monoclinic HfO2 in P2_1/c, gold-on-hafnium substitution (Au_Hf), charge +2, spin 1/2, about C1 symmetry, nucleus: Au with 6 O at 1.96 to 2.07 Å, part of the defect, 2.86 Å from the atom with the most spin
functional: HSE06
net spin on the atom (in its Voronoi cell): -0.002 electrons
net s spin on the atom (in its PAW sphere): -0.001 electrons
net p spin on the atom (in its PAW sphere): -0.002 electrons

β-Si3N4 in P6_3/m, nitrogen vacancy adjacent to a titanium-on-silicon substitution (V_N–Ti_Si), charge -3, spin 1, on the N site with 3 Si at a mean 1.74 Å, about Cs symmetry, nucleus: Si with 3 N at 1.79 to 1.84 Å and 1 Ti at 2.48 Å, 2.48 Å from the atom with the most spin, mean of 2 alike
functional: HSE06
remark: the ground state is unsure
net spin on the atom (in its Voronoi cell): 0.107 electrons
net s spin on the atom (in its PAW sphere): -0.013 electrons
net p spin on the atom (in its PAW sphere): 0.008 electrons
net d spin on the atom (in its PAW sphere): 0.016 electrons

4H-SiC in P63mc, Mn on Si's site, 4H polytype, charge -2, spin 5/2, on the hexagonal site of Si, about C3v symmetry, nucleus: Mn with 4 C at 2.06 to 2.07 Å, part of the defect and with the most spin
functional: DD-PBE0 on HSE06 geometries
net spin on the atom (in its Voronoi cell): 4.238 electrons

diamond cubic Si, scandium in an interstitial position (Sc_i), charge +2, spin 1/2, about C3v symmetry, nucleus: Si with 4 Si at 2.36 Å, 4.53 Å from the atom with the most spin, mean of 3 alike
functional: PBEsol on HSE06 geometries
net spin on the atom (in its Voronoi cell): 0.006 electrons

alpha-quartz SiO2, gold-on-silicon substitution (Au_Si), charge -2, spin 1/2, about C1 symmetry, nucleus: Au with 4 O at 1.97 to 2.38 Å, part of the defect and with the most spin
functional: PBEsol on HSE06 geometries
net spin on the atom (in its Voronoi cell): 0.526 electrons